Simulation summary

PBEsol predicts that the Sc3Pt4In (10-10) surface in R-3m (5.3 Å thick film) has a work function of 3.8 eV. PBEsol predicts that gold replacing cobalt (Au_Co) (16-fold site) in ZrCo5 in F-43m (1 out of 20) has a density of states within about 0.4 eV of the Fermi level of 1.359 states/eV per atom, a spin polarisation near the Fermi level of -66.34 %, a net spin moment of the cell of 23.88 μB and a largest spin moment on one atom of 1.660 μB. HSE06 gives the YIrGe (110) surface in Pnma (7.2 Å thick film) (remark: doubtful: it includes the strain energy of another functional's geometry) a surface energy of 1.9 J/m2. LDA (VWN) gives iron replacing zinc (Fe_Zn) (site 3 of 3) in MgZn6O7 in I-4m2 (dopant: Fe, 16.7%) (remark: doubtful: the moment doesn't fit the electron count, so bands are partly filled on this k-mesh) a net spin moment of the cell of 4.158 μB and a largest spin moment on one atom of 3.448 μB. PBEsol gives a neutral oxygen-site vacancy (V_O) (site 3 of 3) in keatite (SiO2) (36-atom supercell, O-rich conditions) a formation energy of 5.4 eV. HSE06 gives CaCuBi in F-43m (remark: doubtful: it includes the strain energy of another functional's geometry) a formation energy of -0.6 eV/atom. BEEF-vdW predicts that tin replacing hafnium (Sn_Hf) (site 5 of 5) in ordered HfSe1.4Te0.6 in P3m1 (1 out of 15) (remark: doubtful: it includes the strain energy of another functional's geometry) has a substitution energy of 2.9 eV. r2SCAN+SOC predicts that Sr9LaPd4In2 in P1 (short dopant–dopant distance) has a density of states within about 0.4 eV of the Fermi level of 0.591 states/eV per atom. HSE06 gives the HfPdCu (110) surface in I4mm (7.1 Å thick film) a work function of 4.3 eV. HSE06 predicts that a neutral Al vacancy in Sc2CuAl in P4/mmm (32-atom cell, from the pure elements) (remark: doubtful: it includes the strain energy of another functional's geometry) has a formation energy of 2.1 eV. SevenNet-l3i5+D3(BJ) (machine-learned potential) predicts that BaAl2S4 in P4/nbm has a formation energy of -1.6 eV/atom. rev-vdW-DF2 gives indium replacing silicon (In_Si) (next to 4 Mo, 6 Si and 2 W) in W2TiMoSi4 in Pmm2 (1 out of 16) a density of states within about 0.4 eV of the Fermi level of 0.522 states/eV per atom.